Hf₄MnIr₃ intermetallic [No. 139] was studied in DFT-r2SCAN, where its formation enthalpy equals -0.78 eV atom⁻¹.

ordered Cs₀.₅Rb₀.₅O₂ [No. 12] was studied in DFT-r2SCAN, where its formation enthalpy equals -0.94 eV atom⁻¹.

KLiBaZnF₆ [No. 216] was studied in DFT-r2SCAN, where its formation enthalpy equals -3.32 eV atom⁻¹.

Ti₃Rh₆Al intermetallic [No. 11] was studied in DFT-r2SCAN, where its formation enthalpy equals -0.85 eV atom⁻¹.

C₁₁H₁₂OS₂ [No. 2] was studied in r2SCAN+rVV10, where its formation enthalpy equals -0.11 eV atom⁻¹.

the platinum bismuth telluride Pt₃Bi₄Te₂ [No. 157] was studied in r2SCAN+rVV10, where its formation enthalpy equals -0.31 eV atom⁻¹.

Within r2SCAN+U, the barium molybdenum fluoride BaMoF₆ [No. 148] is found to have a formation enthalpy of -3.30 eV atom⁻¹.

Within DFT-r2SCAN, Y₃Ir₂In₄ intermetallic [No. 174] is found to have a formation enthalpy of -0.77 eV atom⁻¹.

MnTaO5 [Pnma] was studied in r2SCAN+U, where its formation enthalpy equals -2.16 eV atom⁻¹.

BaScPd₂ intermetallic [No. 123] was studied in DFT-r2SCAN, where its formation enthalpy equals -0.67 eV atom⁻¹.

the lithium manganese tin chloride Li₂MnSnCl₆ [No. 146] was studied in r2SCAN+U, where its formation enthalpy equals -1.62 eV atom⁻¹.

Within DFT-r2SCAN, the praseodymium samarium neptunium nitride Pr₂Sm₃NpN₆ [No. 12] is found to have a formation enthalpy of -1.66 eV atom⁻¹.

Nb₁₃Pd₃ intermetallic [No. 38] was studied in DFT-r2SCAN, where its formation enthalpy equals -0.11 eV atom⁻¹.

PdSbO₄ [No. 65] was studied in DFT-r2SCAN, where its formation enthalpy equals -1.02 eV atom⁻¹.

the sodium terbium bismuth sulfide Na₃Tb₂BiS₆ [No. 12] was studied in DFT-r2SCAN, where its formation enthalpy equals -1.72 eV atom⁻¹.

La₃Rh₇Pd₂ intermetallic [No. 166] was studied in DFT-r2SCAN, where its formation enthalpy equals -0.60 eV atom⁻¹.